crystal & system & theory & remark & result \\
\hline
V_O+H complex in a-InHfO with In:Hf = 5:1 & 10 electron-trapping sites sampled, Fermi level at the CBM & DFT-HSE06 & a learned potential made the glass; not checked against measurements & fraction of sites with stable charge state +1 100 % \\
an O vacancy holding one H in amorphous In-Hf-Zn oxide (In:Hf:Zn = 3:1:2) & 12 sampled sites that can trap electrons, Fermi level at the conduction band minimum & DD-PBE0 & a learned potential made the glass; not checked against measurements & fraction of sites with stable charge state +1 58 %; fraction of sites with stable charge state -1 42 % \\